Computed values

- 1T-TiSe2 (P-3m1): PBE+D3(BJ) unit-cell parameter a 3.481 Å, c-axis length 5.861 Å; vs experiment: a = 3.53, c = 6 Å (CdI2 type)
- Al7As4Sb3 (R3m): DFT-PBEsol unit-cell parameter a 4.164 Å, c-axis length 71.54 Å